{"compound": "tetragonal MgAg2SnS4", "space_group": "P-42m", "method": "r2SCAN meta-GGA", "cell parameter a [Å]": 5.652, "length of lattice vector c [Å]": 5.978}
{"compound": "2H-CuAlO2", "space_group": "P63/mmc", "system": "Pt substituting for Al, 25% Pt", "method": "r2SCAN meta-GGA", "cell parameter a [Å]": 2.881, "length of lattice vector c [Å]": 11.65, "average distance from the dopant site to its 6 nearest neighbors [Å]": 2.281, "relative variation of the volume per atom [%]": 5.496}
{"compound": "La2ScTaO7", "space_group": "Imma", "method": "r2SCAN meta-GGA", "cell parameter a [Å]": 7.511, "lattice parameter b [Å]": 7.590, "length of lattice vector c [Å]": 10.67}
{"compound": "orthorhombic In2SnTeO8", "space_group": "Cmmm", "method": "HSE06 hybrid DFT", "cell parameter a [Å]": 6.642, "lattice parameter b [Å]": 6.967, "length of lattice vector c [Å]": 6.396, "ρ_calc [g/cm^3]": 6.777, "average nearest-neighbour interatomic distance [Å]": 1.966, "smallest interatomic separation [Å]": 1.909}
{"compound": "cubic HfTiMoCo", "space_group": "F-43m", "system": "Ru-for-Co substitution (Ru_Co), site fraction 1/8", "method": "r2SCAN meta-GGA", "cell parameter a [Å]": 6.284, "average distance from the dopant site to its 8 nearest neighbors [Å]": 2.732, "relative variation of the volume per atom [%]": 0.688}
{"compound": "rhombohedral SnGe2Si9", "space_group": "R3", "system": "N-for-Ge substitution (N_Ge) (site 2 of 2), site fraction 1/8", "method": "HSE06 hybrid DFT", "cell parameter a [Å]": 6.702, "length of lattice vector c [Å]": 19.51, "average distance from the dopant site to its 4 nearest neighbors [Å]": 2.157, "relative variation of the volume per atom [%]": -2.140}
{"compound": "monoclinic BaAgBiS3", "space_group": "P2_1/m", "method": "HSE06 hybrid DFT", "cell parameter a [Å]": 8.569, "lattice parameter b [Å]": 4.164, "length of lattice vector c [Å]": 9.173, "ρ_calc [g/cm^3]": 5.778, "average nearest-neighbour interatomic distance [Å]": 2.744, "β angle of the conventional unit cell [degrees]": 104.8}
{"compound": "cubic SrZrF6 (strontium hexafluorozirconate)", "space_group": "Fm-3m", "method": "r2SCAN meta-GGA", "cell parameter a [Å]": 8.869, "ρ_calc [g/cm^3]": 2.788, "average nearest-neighbour interatomic distance [Å]": 2.068, "average distance from Sr to its 6 nearest neighbors [Å]": 2.417}
{"compound": "rhombohedral Cr8Ru5", "space_group": "R-3m", "method": "r2SCAN meta-GGA", "cell parameter a [Å]": 4.622, "length of lattice vector c [Å]": 26.16, "ρ_calc [g/cm^3]": 9.486, "average nearest-neighbour interatomic distance [Å]": 2.424, "smallest interatomic separation [Å]": 2.276}
{"compound": "NbW3S2Se6", "space_group": "Imm2", "system": "Ga substituting for W (next to 6 Se), 1 in 6", "method": "r²SCAN+D3(BJ)", "cell parameter a [Å]": 3.352, "lattice parameter b [Å]": 25.36, "length of lattice vector c [Å]": 5.834, "average distance from the dopant site to its 6 nearest neighbors [Å]": 2.575, "relative variation of the volume per atom [%]": 2.455}
{"compound": "rhombohedral AuSnSb", "space_group": "R3", "method": "r2SCAN meta-GGA", "cell parameter a [Å]": 6.870, "length of lattice vector c [Å]": 16.82, "ρ_calc [g/cm^3]": 9.511, "average nearest-neighbour interatomic distance [Å]": 2.760, "average distance from Sb to its 4 nearest neighbors [Å]": 2.816}
{"compound": "In2AlAs3", "space_group": "P-3m1", "method": "DFT (PBEsol)", "cell parameter a [Å]": 3.913, "length of lattice vector c [Å]": 9.536}
{"compound": "CsNa2Ag3P2", "space_group": "C2/m", "method": "r2SCAN meta-GGA", "remark": "doubtful: the cell may not be fully relaxed", "cell parameter a [Å]": 9.981, "lattice parameter b [Å]": 5.822}
{"compound": "Ti3Mo2", "space_group": "R-3m", "method": "r2SCAN meta-GGA", "cell parameter a [Å]": 4.494, "length of lattice vector c [Å]": 13.90, "ρ_calc [g/cm^3]": 6.878, "average nearest-neighbour interatomic distance [Å]": 2.641, "smallest interatomic separation [Å]": 2.530}
{"compound": "monoclinic ZrSnSSe3", "space_group": "Pm", "method": "HSE06+D3", "cell parameter a [Å]": 9.017, "lattice parameter b [Å]": 3.749, "length of lattice vector c [Å]": 9.176, "ρ_calc [g/cm^3]": 5.131, "average nearest-neighbour interatomic distance [Å]": 2.614, "β angle of the conventional unit cell [degrees]": 92.19}
{"compound": "1T-HfSe2", "space_group": "P-3m1", "system": "Ru substituting for Hf, 25% Ru", "method": "r²SCAN+rVV10", "cell parameter a [Å]": 3.651, "length of lattice vector c [Å]": 6.186, "average distance from the dopant site to its 6 nearest neighbors [Å]": 2.559, "relative variation of the volume per atom [%]": -5.601}
{"compound": "trigonal InGaAl4As6", "space_group": "P3m1", "method": "r2SCAN meta-GGA", "cell parameter a [Å]": 4.052, "length of lattice vector c [Å]": 20.04}
{"compound": "KMnCl3", "space_group": "I4/mcm", "method": "DFT (PBEsol)", "cell parameter a [Å]": 6.848, "length of lattice vector c [Å]": 10.01}
{"compound": "trigonal Ga8TeSe6S", "space_group": "P3m1", "method": "r²SCAN+D3(BJ)", "cell parameter a [Å]": 3.776, "length of lattice vector c [Å]": 32.26}
{"compound": "L10 AuCu", "system": "Ag-for-Au substitution (Ag_Au), 6.25% Ag doping", "method": "r2SCAN meta-GGA", "cell parameter a [Å]": 2.869, "length of lattice vector c [Å]": 3.526, "average distance from the dopant site to its 12 nearest neighbors [Å]": 2.751, "relative variation of the volume per atom [%]": -0.117}
{"compound": "monoclinic ZrSn2S4Se2", "space_group": "C2/m", "system": "As-for-Se substitution (As_Se), site fraction 1/12", "method": "r²SCAN+D3(BJ)", "cell parameter a [Å]": 13.48, "lattice parameter b [Å]": 3.710, "length of lattice vector c [Å]": 8.915, "relative variation of the volume per atom [%]": -0.386}
{"compound": "BaZnTiSe4", "system": "(100) film, about 12 Å thick (on the ordered crystal's own axes)", "method": "DFT (PBEsol)", "cell parameter a [Å]": 5.972, "lattice parameter b [Å]": 8.145, "average nearest-neighbour interatomic distance [Å]": 2.529, "thickness between the outermost atoms [Å]": 10.79}
{"compound": "Ru3PtGa4", "space_group": "R-3m", "system": "Si substituting for Ga (14-fold site), 1 in 16", "method": "r2SCAN meta-GGA", "cell parameter a [Å]": 4.248, "length of lattice vector c [Å]": 20.90, "average distance from the dopant site to its 14 nearest neighbors [Å]": 2.750, "relative variation of the volume per atom [%]": -0.503}
{"compound": "Ga5Al3P3As5", "space_group": "P3m1", "method": "r2SCAN meta-GGA", "cell parameter a [Å]": 3.945, "length of lattice vector c [Å]": 26.00}
{"compound": "monoclinic LaY5Ta2O14", "space_group": "C2/m", "system": "large pair separation", "method": "HSE06 hybrid DFT", "cell parameter a [Å]": 18.33, "lattice parameter b [Å]": 7.466, "length of lattice vector c [Å]": 10.51, "shortest La–La distance [Å]": 6.445}
{"compound": "B2 NiMn", "space_group": "Pm-3m", "system": "Li-for-Mn substitution (Li_Mn), site fraction 1/16", "method": "r2SCAN meta-GGA", "cell parameter a [Å]": 2.911, "average distance from the dopant site to its 8 nearest neighbors [Å]": 2.534, "relative variation of the volume per atom [%]": -0.798}
{"compound": "trigonal CoAgAl2", "space_group": "P-3m1", "method": "DFT (PBEsol)", "cell parameter a [Å]": 2.823, "length of lattice vector c [Å]": 8.124}
{"compound": "Ge2Si5", "space_group": "I-4m2", "system": "Sn substituting for Ge (site 2 of 2), 12.5% Sn", "method": "HSE06 hybrid DFT", "cell parameter a [Å]": 3.913, "length of lattice vector c [Å]": 38.75, "average distance from the dopant site to its 4 nearest neighbors [Å]": 2.547, "relative variation of the volume per atom [%]": 1.671}
{"compound": "ZnSnPSb", "space_group": "I212121", "system": "C substituting for P, 1 in 8", "method": "r2SCAN meta-GGA", "cell parameter a [Å]": 5.869, "lattice parameter b [Å]": 5.896, "length of lattice vector c [Å]": 12.04, "average distance from the dopant site to its 4 nearest neighbors [Å]": 2.132, "relative variation of the volume per atom [%]": -2.961}
{"compound": "orthorhombic BaMgF4 (barium magnesium fluoride)", "space_group": "Cmc2_1", "system": "Cl-for-F substitution (Cl_F) (site 3 of 4), 6.25% Cl doping", "method": "HSE06 hybrid DFT", "cell parameter a [Å]": 4.108, "lattice parameter b [Å]": 14.97, "length of lattice vector c [Å]": 6.127, "mean nearest-neighbor distance dNN of the dopant site [Å]": 2.363, "relative variation of the volume per atom [%]": 6.174}
{"compound": "InGaSSe", "system": "2D sheet", "method": "r2SCAN meta-GGA", "cell parameter a [Å]": 3.813, "thickness between the outermost atoms [Å]": 4.978}
{"compound": "MgYAuAg", "system": "thin film exposing the (110) face, slab thickness of about 7 Å", "method": "DFT (PBEsol)", "cell parameter a [Å]": 4.850, "lattice parameter b [Å]": 6.859, "average nearest-neighbour interatomic distance [Å]": 2.872, "thickness between the outermost atoms [Å]": 4.964}